First-principles data

CdI2-type HfSe₂, Al on the Hf site (AlHf), in the growth that favours it most | r2SCAN+rVV10 with HSE06 band edges | formation energy (EF = Eg/2) 0.44 eV
BaMgF₄ (#36), interstitial Mg (Mgᵢ), in the growth that favours it most | r2SCAN with HSE06 band edges (remark: further charges may be stable) | formation energy (EF = Eg/2) -3.43 eV
ZnTiF₆ (#148), interstitial F (Fᵢ), in the growth that favours it most | r2SCAN with HSE06 band edges | formation energy (EF = Eg/2) 1.41 eV
K₂GeAs₂ (#72), As monovacancy (VAs), in the growth that favours it most | r2SCAN+rVV10 with HSE06 band edges | formation energy (EF = Eg/2) 1.12 eV